compound; system; functional; remark; Bader net atomic charge on the reacting Ru atom, transition state [e]; Bader net atomic charge on the reacting O atom, transition state [e]; Bader net atomic charge on the reacting W atom, transition state [e]; Bader net atomic charge on the reacting F atom, transition state [e]
RuO2(110) clean surface; reaction WF6 → WF5* + F* (dissociative adsorption), 1.18 nm² cell; r2SCAN+rVV10; r2SCAN+rVV10's magnetism here may be an artefact; 1.94; -1.08; 3.42; -0.64